First-principles data

Task: estimate the r²SCAN result for CoPd3 (I4/mmm).
Answer: theoretical density 11.06 g/cm3, average nearest-neighbor distance 2.704 Å, a-axis length 3.823 Å, unit-cell edge length c 7.771 Å and average bond length from Pd to its 12 closest atoms 2.718 Å

Task: estimate the r²SCAN result for Ba6SnGeO2 (P4/mmm) (1 + 1 superlattice).
Answer: theoretical density 5.466 g/cm3, average nearest-neighbor distance 2.931 Å, a-axis length 7.665 Å, unit-cell edge length c 5.415 Å, average bond length from Sn to its 12 closest atoms 3.849 Å and average bond length from Ge to its 12 closest atoms 3.814 Å

Q: What does r²SCAN give for Cr₆SnGe (#164) (periodic 2/2 multilayer)?
A: The theoretical density is 8.013 g/cm3, the average nearest-neighbor distance is 2.461 Å, the a-axis length is 5.331 Å, the unit-cell edge length c is 8.476 Å, the average bond length from Ge to its 12 closest atoms is 2.670 Å and the average bond length from Sn to its 12 closest atoms is 2.717 Å.

Q: What does r²SCAN give for Pt₂Rh₂CuAl₃ (#47) (periodic 1/1 multilayer)?
A: The theoretical density is 11.34 g/cm3, the average nearest-neighbor distance is 2.579 Å, the a-axis length is 3.256 Å, the b-axis length is 4.069 Å, the unit-cell edge length c is 8.187 Å and the average bond length from Rh to its 8 closest atoms is 2.612 Å.

Task: estimate the r²SCAN result for CdHgS₂ (#129) (periodic 2/2 multilayer).
Answer: theoretical density 7.524 g/cm3, average nearest-neighbor distance 2.728 Å, a-axis length 3.858 Å, unit-cell edge length c 11.19 Å, average bond length from Cd to its 6 closest atoms 2.736 Å and average bond length from Hg to its 6 closest atoms 2.765 Å

Q: What does GGA-PBEsol give for Y₂FeAu (#123)?
A: The theoretical density is 8.819 g/cm3, the average nearest-neighbor distance is 2.938 Å, the a-axis length is 3.406 Å, the unit-cell edge length c is 6.989 Å and the average bond length from Au to its 14 closest atoms is 3.219 Å.

Task: estimate the HSE06+D3 result for TiPt₂S₆ (#148).
Answer: theoretical density 5.956 g/cm3, average nearest-neighbor distance 2.382 Å, a-axis length 5.972 Å, unit-cell edge length c 17.07 Å and average bond length from S to its 3 closest atoms 2.393 Å

Q: What does r²SCAN give for MgAgAs (#129)?
A: The theoretical density is 6.044 g/cm3, the average nearest-neighbor distance is 2.713 Å, the a-axis length is 4.054 Å, the unit-cell edge length c is 6.923 Å and the average bond length from As to its 9 closest atoms is 2.828 Å.

Q: What does r²SCAN give for TiNbCoNiCu₂ (#156) (periodic 1/1 multilayer)?
A: The theoretical density is 8.329 g/cm3, the average nearest-neighbor distance is 2.504 Å, the a-axis length is 4.157 Å, the unit-cell edge length c is 5.136 Å, the average bond length from Ni to its 11 closest atoms is 2.642 Å and the average bond length from Co to its 11 closest atoms is 2.640 Å.

Q: What does r²SCAN give for Hf2Pd2Ni2ZnGa (P-4m2) (2 + 2 superlattice)?
A: The theoretical density is 11.46 g/cm3, the average nearest-neighbor distance is 2.678 Å, the average bond length from Ga to its 8 closest atoms is 2.687 Å and the average bond length from Zn to its 8 closest atoms is 2.683 Å.

Task: estimate the HSE06 result for Na₂Cu₂BrClI₂ (#156) (periodic 2/2 multilayer).
Answer: theoretical density 3.662 g/cm3, average nearest-neighbor distance 2.570 Å, a-axis length 4.426 Å, unit-cell edge length c 28.99 Å, average bond length from Br to its 4 closest atoms 2.700 Å and average bond length from Cl to its 4 closest atoms 2.586 Å

Q: What does r²SCAN give for KNaNbCl2Br4 (C2/m) (2 + 2 superlattice)?
A: The theoretical density is 3.409 g/cm3, the average nearest-neighbor distance is 2.615 Å, the a-axis length is 12.29 Å, the b-axis length is 7.383 Å, the unit-cell edge length c is 12.25 Å and the lattice parameter β (conventional cell) is 107.2 °.

Q: What does r²SCAN give for SrMgNiPdSi2 (P2/m) (1 + 1 superlattice)?
A: The theoretical density is 4.999 g/cm3, the average nearest-neighbor distance is 2.577 Å, the a-axis length is 7.265 Å, the b-axis length is 4.186 Å, the unit-cell edge length c is 7.278 Å and the lattice parameter β (conventional cell) is 90.21 °.

Q: What does HSE06 give for BaGaSnH (#156)?
A: The theoretical density is 5.607 g/cm3, the average nearest-neighbor distance is 2.214 Å, the a-axis length is 4.560 Å, the unit-cell edge length c is 5.373 Å and the mean nearest-neighbour distance of Ga is 1.728 Å.

Task: estimate the r²SCAN result for Na2RhSbSe4 (P21/m) (2 + 2 superlattice).
Answer: theoretical density 5.209 g/cm3, average nearest-neighbor distance 2.674 Å, a-axis length 8.294 Å, b-axis length 3.918 Å, unit-cell edge length c 11.54 Å and lattice parameter β (conventional cell) 94.16 °

Q: What does GGA-PBEsol give for Nb4P2BN (P-6m2) (2 + 2 superlattice)?
A: The theoretical density is 7.070 g/cm3, the average nearest-neighbor distance is 2.306 Å, the a-axis length is 3.288 Å, the unit-cell edge length c is 23.00 Å, the average bond length from N to its 6 closest atoms is 2.190 Å and the average bond length from B to its 6 closest atoms is 2.264 Å.

Task: estimate the r²SCAN result for SrRhNiBiSb (#129) (periodic 1/1 multilayer).
Answer: theoretical density 8.667 g/cm3, average nearest-neighbor distance 2.753 Å, a-axis length 4.617 Å, unit-cell edge length c 10.43 Å, average bond length from Sb to its 4 closest atoms 2.622 Å and average bond length from Bi to its 4 closest atoms 2.693 Å

Q: What does GGA-PBEsol give for MnFeIr₄Co₂ (#47) (periodic 2/2 multilayer) (remark: not the ground state; doubtful)?
A: The theoretical density is 16.72 g/cm3, the average nearest-neighbor distance is 2.578 Å, the a-axis length is 3.567 Å, the b-axis length is 3.727 Å, the unit-cell edge length c is 14.91 Å and the average bond length from Mn to its 12 closest atoms is 2.599 Å.

Task: estimate the r²SCAN result for CdZn2BiSb (P-3m1) (2 + 2 superlattice).
Answer: theoretical density 7.606 g/cm3, average nearest-neighbor distance 2.811 Å, a-axis length 4.360 Å, unit-cell edge length c 15.22 Å, average bond length from Bi to its 7 closest atoms 2.956 Å and average bond length from Sb to its 7 closest atoms 2.888 Å

Task: estimate the GGA-PBEsol result for V₆GaIr (#200) (periodic 1/1 multilayer).
Answer: theoretical density 8.954 g/cm3, average nearest-neighbor distance 2.406 Å, a-axis length 4.722 Å, average bond length from Ir to its 12 closest atoms 2.632 Å and average bond length from Ga to its 12 closest atoms 2.647 Å

Task: estimate the r²SCAN result for HgGeBiSb (#24) (periodic 1/1 multilayer).
Answer: theoretical density 7.547 g/cm3, average nearest-neighbor distance 2.735 Å, a-axis length 6.412 Å, b-axis length 6.556 Å, unit-cell edge length c 12.64 Å and average bond length from Sb to its 4 closest atoms 2.745 Å

Q: What does r²SCAN+D3(BJ) give for HfZrI4Cl2 (C2) (1 + 1 superlattice)?
A: The theoretical density is 4.963 g/cm3, the average nearest-neighbor distance is 2.705 Å, the a-axis length is 7.284 Å, the b-axis length is 12.40 Å, the unit-cell edge length c is 6.285 Å and the lattice parameter β (conventional cell) is 90.27 °.

Q: What does HSE06 give for YLuAg₂Te₄ (#164) (periodic 1/1 multilayer)?
A: The theoretical density is 7.194 g/cm3, the average nearest-neighbor distance is 3.049 Å, the a-axis length is 4.331 Å, the unit-cell edge length c is 14.07 Å, the average bond length from Lu to its 6 closest atoms is 3.048 Å and the average bond length from Y to its 6 closest atoms is 3.079 Å.

Q: What does GGA-PBEsol give for Sc₄SnGeS₂ (#13) (periodic 2/2 multilayer)?
A: The theoretical density is 4.672 g/cm3, the average nearest-neighbor distance is 2.593 Å, the a-axis length is 7.135 Å, the b-axis length is 7.494 Å, the unit-cell edge length c is 6.097 Å and the lattice parameter β (conventional cell) is 108.4 °.

Q: What does r²SCAN give for Y₂Pt₂NiPdIn₂ (#156) (periodic 2/2 multilayer)?
A: The theoretical density is 10.19 g/cm3, the average nearest-neighbor distance is 2.777 Å, the a-axis length is 4.526 Å, the unit-cell edge length c is 17.68 Å, the average bond length from Pd to its 11 closest atoms is 2.949 Å and the average bond length from Ni to its 11 closest atoms is 2.887 Å.

Q: What does r²SCAN give for SnPbTe₂ (#187) (periodic 4/4 multilayer)?
A: The theoretical density is 7.048 g/cm3, the average nearest-neighbor distance is 3.242 Å, the a-axis length is 4.474 Å, the unit-cell edge length c is 31.59 Å, the average bond length from Pb to its 6 closest atoms is 3.277 Å and the average bond length from Sn to its 6 closest atoms is 3.226 Å.

Task: estimate the r²SCAN result for TaMo₃ (#123).
Answer: theoretical density 12.02 g/cm3, average nearest-neighbor distance 2.760 Å, a-axis length 4.506 Å, unit-cell edge length c 3.190 Å and average bond length from Ta to its 8 closest atoms 2.760 Å

Q: What does GGA-PBEsol give for WNi₃ (#123)?
A: The theoretical density is 12.75 g/cm3, the average nearest-neighbor distance is 2.486 Å, the a-axis length is 2.616 Å, the unit-cell edge length c is 6.852 Å and the average bond length from W to its 12 closest atoms is 2.601 Å.

Task: estimate the GGA-PBEsol result for Zn3Co (I4/mmm).
Answer: theoretical density 8.607 g/cm3, average nearest-neighbor distance 2.523 Å, a-axis length 3.569 Å, unit-cell edge length c 7.729 Å and average bond length from Zn to its 12 closest atoms 2.594 Å

Task: estimate the GGA-PBEsol result for In₃GaTeSeS₂ (#6) (periodic 2/2 multilayer).
Answer: theoretical density 5.662 g/cm3, average nearest-neighbor distance 2.532 Å, a-axis length 4.618 Å, b-axis length 4.045 Å, unit-cell edge length c 21.51 Å and lattice parameter β (conventional cell) 90.34 °

Q: What does HSE06 give for Cu₂AlGaO₄ (#164) (periodic 1/1 multilayer)?
A: The theoretical density is 5.705 g/cm3, the average nearest-neighbor distance is 1.881 Å, the a-axis length is 2.917 Å, the unit-cell edge length c is 11.37 Å, the average bond length from Al to its 6 closest atoms is 1.931 Å and the average bond length from Ga to its 6 closest atoms is 1.971 Å.

Q: What does r²SCAN+D3(BJ) give for WNbSe₂S₂ (#156) (periodic 4/4 multilayer)?
A: The theoretical density is 6.940 g/cm3, the average nearest-neighbor distance is 2.500 Å, the a-axis length is 3.308 Å, the unit-cell edge length c is 25.18 Å, the average bond length from S to its 3 closest atoms is 2.451 Å and the average bond length from Se to its 3 closest atoms is 2.549 Å.